Computed values

Crystal & Space group & System & Functional & Remark & Result \\
\hline
HfZrN2 & P4/mmm & +1% biaxial strain in the (001) plane & PBE & - & average volume per atom 12 Å3/atom \\
Cs4Sb3Br3 & Cm & - & PBE & - & calculated band-gap energy 0.0 eV \\
SrFeCO$_2$ & P4/mmm, #123 & - & RPBE & - & density of states within about 0.2 eV of the Fermi energy 0.341 states/eV per atom; degree of spin polarisation around E$_F$ -1.64 %; maximum site-projected spin moment 2.268 μ_B \\
ordered Hf$_{0.75}$Zr$_{0.25}$O$_2$ & I$\bar{4}$2m, #121 & uniaxial [001] strain of -3%, laterally clamped & PW91 & doubtful & directionally averaged hole effective mass (harmonic mean) 1.520 m_0 \\